{"compound": "clean Pt(111) surface", "system": "Cl atom (in Cl3Si; bonded to Si; one of 3 alike) of reacted Si2Cl6 (split into Cl3Si (on Pt), Cl2Si (on Pt) and Cl (on Pt)), surface coverage 0.94 nm⁻²", "method": "PBEsol ΔSCF on r²SCAN+rVV10 geometries", "remark": "its lab check passed, but had no case like this; other products may be lower", "Cl 2p3/2 core-level binding energy (CLBE, Fermi-level reference, aligned to one measured peak) [eV]": 198.73}
{"compound": "clean Pd(111) surface", "system": "Cl atom (in Cl3Si; bonded to Si; one of 2 alike) of reacted SiCl4 (split into Cl3Si (on Pd) and Cl (on Pd)), surface coverage 0.95 nm⁻²", "method": "RPBE ΔSCF on r²SCAN+rVV10 geometries", "remark": "its lab check passed, but had no case like this; other products may be lower", "Cl 2p3/2 core-level binding energy (CLBE, Fermi-level reference, aligned to one measured peak) [eV]": 198.31}
{"compound": "clean Rh(111) surface", "system": "Cl atom (in Cl3W; bonded to W) of the adsorbed product of the step WCl4* → WCl3* + Cl* (earlier: WCl5 dissociates at its bond to Cl), surface coverage 1.01 nm⁻²", "method": "RPBE ΔSCF on r²SCAN+rVV10 geometries", "remark": "its lab check passed, but had no case like this; the product may have lower forms", "Cl 2p3/2 core-level binding energy (CLBE, Fermi-level reference, aligned to one measured peak) [eV]": 198.11}
{"compound": "bare Co(0001)", "system": "Cl atom (bonded to Ti, and to Co of the surface; one of 2 alike) of intact adsorbed TiCl4, coverage 1.19 per nm²", "method": "RPBE ΔSCF on r²SCAN+rVV10 geometries", "remark": "its lab check passed, but had no case like this", "Cl 2p3/2 core-level binding energy (CLBE, Fermi-level reference, aligned to one measured peak) [eV]": 198.41}
{"compound": "hydroxylated monoclinic ZrO2(-111), with 4.5 bridging OH per nm²", "system": "Cl atom (bonded to Ti; one of 2 alike) of intact adsorbed TiCl4, coverage 0.75 per nm²", "method": "PBEsol ΔSCF on r²SCAN+rVV10 geometries", "remark": "its lab check passed, but had no case like this; a bond of the surface opens", "E_B(Cl 2p3/2) (adsorbate-free surface E_vac = 0, calibrated to one experimental line) [eV]": 202.90}
{"compound": "TiO2(001) (anatase, hydroxylated, terminal OH at 4.7 nm⁻²)", "system": "Cl atom (bonded to Zr) of intact adsorbed ZrCl4, surface coverage 0.78 nm⁻²", "method": "r²SCAN ΔSCF on r²SCAN+rVV10 geometries", "remark": "its lab check passed, but had no case like this; the real surface's full reconstruction is left out", "E_B(Cl 2p3/2) (adsorbate-free surface E_vac = 0, calibrated to one experimental line) [eV]": 203.17}
{"compound": "bare Ge(100) p(2×2) surface with tilted dimers", "system": "Cl atom (in Cl3Zr; bonded to Zr, and to Ge of the surface) of the adsorbed product of the step ZrCl4 → ZrCl3* + Cl*, surface coverage 0.78 nm⁻²", "method": "PBEsol ΔSCF on r²SCAN+rVV10 geometries", "remark": "its lab check passed, but had no case like this; the product may have lower forms", "E_B(Cl 2p3/2) (adsorbate-free surface E_vac = 0, calibrated to one experimental line) [eV]": 203.40}
{"compound": "bare h-La2O3(0001)", "system": "Cl atom (bonded to 3 La of the surface) of reacted Si2Cl6 (split into Cl4Si2 (on La and O) and 2 × Cl (on La)), surface coverage 0.83 nm⁻²", "method": "HSE06 ΔSCF on r²SCAN+rVV10 geometries", "remark": "its lab check passed, but had no case like this; other products may be lower; a little less sure, as it converged slowly", "E_B(Cl 2p3/2) (adsorbate-free surface E_vac = 0, calibrated to one experimental line) [eV]": 202.45}
{"compound": "bare Ir(111)", "system": "Cl atom (bonded to W, and to Ir of the surface; Cl-W 2.55 Å, Cl-surface Ir 2.40 Å; one of 2 alike) of intact adsorbed WOCl4, coverage 0.98 per nm²", "method": "PBEsol ΔSCF on r²SCAN+rVV10 geometries", "remark": "its lab check passed, but had no case like this; partly dissociated, with a bond stretched by over 18%; at best metastable, as a reacted form is lower", "Cl 2p3/2 core-level binding energy (CLBE, Fermi-level reference, aligned to one measured peak) [eV]": 198.32}
{"compound": "In2O3(111) (bixbyite, clean surface)", "system": "Cl atom (bonded to Hf, and to In of the surface) of intact adsorbed HfCl4, surface coverage 0.56 nm⁻²", "method": "r²SCAN ΔSCF on r²SCAN+rVV10 geometries", "remark": "its lab check passed, but had no case like this; partly dissociated, with a bond stretched by over 18%; at best metastable, as a reacted form is lower", "E_B(Cl 2p3/2) (adsorbate-free surface E_vac = 0, calibrated to one experimental line) [eV]": 203.74}
{"compound": "clean Mo(110) surface", "system": "Cl atom (in Cl2W; bonded to W) of reacted WCl6 (split into Cl2W (on Mo) and 4 × Cl (on Mo)), surface coverage 0.89 nm⁻²", "method": "RPBE ΔSCF on r²SCAN+rVV10 geometries", "remark": "its lab check passed, but had no case like this; other products may be lower", "Cl 2p3/2 core-level binding energy (CLBE, Fermi-level reference, aligned to one measured peak) [eV]": 198.48}
{"compound": "clean Cu2O(111)", "system": "Cl atom (bonded to Cu of the surface) of reacted SiHCl3 (split into Cl2HSi (on Cu and O) and Cl (on Cu)), surface coverage 0.81 nm⁻²", "method": "r²SCAN ΔSCF on r²SCAN+rVV10 geometries", "remark": "its lab check passed, but had no case like this; another termination may be more stable; the surface is metastable, as it has a lower form; includes a rearrangement of the slab; other products may be lower", "E_B(Cl 2p3/2) (adsorbate-free surface E_vac = 0, calibrated to one experimental line) [eV]": 203.13}
{"compound": "clean AlN(10-10)", "system": "Cl atom (in Cl4Ta; bonded to Ta, and to Al of the surface; one of 3 alike) of reacted TaCl5 (split into Cl4Ta (on Al and N) and Cl (on Al)), surface coverage 1.08 nm⁻²", "method": "r²SCAN ΔSCF on r²SCAN+rVV10 geometries", "remark": "its lab check passed, but had no case like this; other products may be lower", "E_B(Cl 2p3/2) (adsorbate-free surface E_vac = 0, calibrated to one experimental line) [eV]": 204.58}
{"compound": "Si(100)-(2×1) with every dimer capped by one OH and one H, the OH groups aligned on one side of the row", "system": "Cl atom (bonded to Sn; Cl-Sn 2.33 Å; one of 3 alike) of intact adsorbed SnCl4, surface coverage 0.85 nm⁻²", "method": "HSE06 ΔSCF on r²SCAN+rVV10 geometries", "remark": "its lab check passed, but had no case like this; the surface is metastable, as it has a lower form; at best metastable, as a reacted form is lower; less sure, as electrons probably drifted into a level that the hole pulls down", "E_B(Cl 2p3/2) (adsorbate-free surface E_vac = 0, calibrated to one experimental line) [eV]": 203.94}
{"compound": "aminated monoclinic HfO2(001) with 3.8 × 10¹⁴ cm⁻² bridging NH2 and 3.8 × 10¹⁴ cm⁻² bridging OH", "system": "Cl atom (bonded to Hf, and to Hf of the surface; accepting an H bond from N; one of 2 alike) of intact adsorbed HfCl4, surface coverage 0.95 nm⁻²", "method": "HSE06 ΔSCF on r²SCAN+rVV10 geometries", "remark": "its lab check passed, but had no case like this; the surface is metastable, as it has a lower form", "E_B(Cl 2p3/2) (adsorbate-free surface E_vac = 0, calibrated to one experimental line) [eV]": 203.12}
{"compound": "clean In0.5Ga0.5As(110)", "system": "Cl atom (in ClH2Si; bonded to Si) of reacted SiH2Cl2 (split into ClH2Si (on As) and Cl (on Ga)), surface coverage 0.69 nm⁻²", "method": "r²SCAN ΔSCF on r²SCAN+rVV10 geometries", "remark": "its lab check passed, but had no case like this; the alloy is an ordered stand-in; other products may be lower", "E_B(Cl 2p3/2) (adsorbate-free surface E_vac = 0, calibrated to one experimental line) [eV]": 204.87}
{"compound": "β-Si3N4(10-10) surface with 4.5 NH2 and 4.5 NH groups per nm²", "system": "Cl atom (bonded to Al; accepting 2 H bonds from N) of intact adsorbed AlMe2Cl, surface coverage 0.76 nm⁻²", "method": "HSE06 ΔSCF on r²SCAN+rVV10 geometries", "remark": "its lab check passed, but had no case like this", "E_B(Cl 2p3/2) (adsorbate-free surface E_vac = 0, calibrated to one experimental line) [eV]": 203.14}
{"compound": "α-cristobalite SiO2(101) surface with 4.9 Cl atoms per nm²", "system": "surface Cl atom (bonded to Ga of the adsorbate; 0.7 Å above the adsorbate-free surface's top heavy atom) beside reacted GaMe3 (split into C2H6ClGa (with Cl from the slab, with no bond to the surface) and CH3 (on Si)), surface coverage 0.61 nm⁻²", "method": "PBEsol ΔSCF on r²SCAN+rVV10 geometries", "remark": "its lab check passed, but had no case like this; other products may be lower", "E_B(Cl 2p3/2) (adsorbate-free surface E_vac = 0, calibrated to one experimental line) [eV]": 204.12}
{"compound": "bare MgO(100)", "system": "Cl atom (in Cl3Si; bonded to Si, and to Mg of the surface; Cl-Si 2.07 Å, Cl-surface Mg 2.68 Å) of the adsorbed product of the step Si2Cl6 → SiCl3* + SiCl3* (SiCl3 = trichlorosilyl), coverage 0.71 per nm²", "method": "PBEsol ΔSCF on r²SCAN+rVV10 geometries", "remark": "its lab check passed, but had no case like this; the product may have lower forms", "E_B(Cl 2p3/2) (adsorbate-free surface E_vac = 0, calibrated to one experimental line) [eV]": 204.93}
{"compound": "p(2×2) asymmetric-dimer phase of clean Si0.5Ge0.5(100)", "system": "Cl atom (in ClH2Si; bonded to Si) of reacted SiH2Cl2 (split into ClH2Si (on Ge) and Cl (on Si)), surface coverage 0.82 nm⁻²", "method": "r²SCAN ΔSCF on r²SCAN+rVV10 geometries", "remark": "its lab check passed, but had no case like this; one random arrangement of the alloy; other products may be lower", "E_B(Cl 2p3/2) (adsorbate-free surface E_vac = 0, calibrated to one experimental line) [eV]": 204.58}
{"compound": "CoSi2(111) (bare, Si-Co-Si termination)", "system": "Cl atom (bonded to Si of the surface; one of 2 alike) of reacted NbCl5 (split into Cl3Nb (on Co and Si) and 2 × Cl (on Si)), surface coverage 0.91 nm⁻²", "method": "r²SCAN ΔSCF on r²SCAN+rVV10 geometries", "remark": "its lab check passed, but had no case like this; other products may be lower", "Cl 2p3/2 core-level binding energy (CLBE, Fermi-level reference, aligned to one measured peak) [eV]": 198.23}
{"compound": "bare Ta(110)", "system": "Cl atom (bonded to 4 Ta of the surface) of reacted WCl5 (split into ClW (on Ta) and 4 × Cl (on Ta)), coverage 0.81 per nm²", "method": "r²SCAN ΔSCF on r²SCAN+rVV10 geometries", "remark": "its lab check passed, but had no case like this; other products may be lower", "Cl 2p3/2 core-level binding energy (CLBE, Fermi-level reference, aligned to one measured peak) [eV]": 199.89}
{"compound": "bare α-Al2O3(0001)", "system": "Cl atom (bonded to P; one of 3 alike) of intact adsorbed PCl3, coverage 0.73 per nm²", "method": "r²SCAN ΔSCF on r²SCAN+rVV10 geometries", "remark": "its lab check passed, but had no case like this; at best metastable, as a reacted form is lower; less sure, as electrons probably drifted into a level that the hole pulls down", "E_B(Cl 2p3/2) (adsorbate-free surface E_vac = 0, calibrated to one experimental line) [eV]": 206.29}
{"compound": "orthorhombic Hf0.5Zr0.5O2(100) film on an amorphous SiO2 substrate", "system": "added Cl atom (bonded to 1 Zr at 2.42 Å and 2 Hf at 2.52 to 2.82 Å; 0.6 Å into the orthorhombic Hf0.5Zr0.5O2 from the interface) at an O vacancy with added Cl (charge 0; spin moment 1 μB; 0.6 Å into the orthorhombic Hf0.5Zr0.5O2 from the interface) in a stack", "method": "HSE06 ΔSCF", "remark": "atoms' shifts narrowly missed their lab check; one small model of the interface; the alloy is an ordered stand-in; the mean of any spin-split line", "core-level Cl 2p3/2 binding energy (from the valence band maximum of orthorhombic Hf0.5Zr0.5O2, calibrated to one measured line) [eV]": 196.17}
{"compound": "nitrided SiO2 on Si(001)", "system": "added Cl atom (bonded to 1 Si at 2.00 Å; 5.1 Å into the amorphous SiO2 from the interface) at a Si dangling bond (backed by three O) with added Cl (charge 0; 5.7 Å into the amorphous SiO2 from the interface) in a stack", "method": "r²SCAN ΔSCF on HSE06 geometries", "remark": "atoms' shifts narrowly missed their lab check; one small model of the interface", "Cl 2p3/2 BE (vs. Si VBM, calibrated to one measured peak) [eV]": 199.75}